Calculated properties

MgCdO2 (space group I-42d) | r²SCAN | electronic permittivity: 3.88 | ionic permittivity: 3.86 | refractive index: 1.97 | birefringence: 0.003 | reflectance below the gap: 0.106 | electronic polarisability: 6.47 Å³ per formula unit
Sr₂Ge₃O₈ (space group C2/m) | r²SCAN | electronic permittivity: 3.41 | ionic permittivity: 8.01 | refractive index: 1.85 | birefringence: 0.078 | reflectance below the gap: 0.088 | electronic polarisability: 17.5 Å³ per formula unit
Pb₂(SO₄)F₂ (space group C2/c) | HSE06 | electronic permittivity: 3.37 | refractive index: 1.83 | birefringence: 0.007 | reflectance below the gap: 0.087 | electronic polarisability: 13.7 Å³ per formula unit; vs observed: refractive index 1.873 (grandreefite, single crystal, at 589 nm, middle principal value)
tetragonal rutile SnO₂ | r²SCAN | electronic permittivity: 4.12 | ionic permittivity: 7.03 | refractive index: 2.03 | birefringence: 0.086 | reflectance below the gap: 0.115 | electronic polarisability: 4.41 Å³ per formula unit; vs observed: electronic permittivity 4.1 (approximate value), refractive index 2.09 (at 589 nm), size of the birefringence 0.096 (cassiterite, at 589 nm, mean value, natural mineral)
Bi₂FeSnO₆ (space group P2₁/c) | r2SCAN+U and HSE06 | electronic permittivity: 5.58 | ionic permittivity: 80.4 | refractive index: 2.36 | birefringence: 0.068 | reflectance below the gap: 0.164 | electronic polarisability: 18.8 Å³ per formula unit
double perovskite Ba₂YOsO₆ | HSE06 | electronic permittivity: 4.74 | refractive index: 2.18 | birefringence: 0.000 | reflectance below the gap: 0.137 | electronic polarisability: 19.4 Å³ per formula unit
AgGaSe₂ (space group P4̄m2) | r2SCAN and r2SCAN+rVV10 | electronic permittivity: 8.34 | ionic permittivity: 2.75 | refractive index: 2.89 | birefringence: 0.025 | reflectance below the gap: 0.236 | electronic polarisability: 16.6 Å³ per formula unit; vs observed: AgGaSe2 (I-42d): size of the birefringence 0.033 (single crystal, negative uniaxial); AgGaSe2 (chalcopyrite, I-42d): electronic permittivity 6.8, refractive index 2.57
Ba₂NdSbO₆ (space group R3̄) | HSE06 | electronic permittivity: 3.84 | refractive index: 1.96 | birefringence: 0.014 | reflectance below the gap: 0.105 | electronic polarisability: 18.4 Å³ per formula unit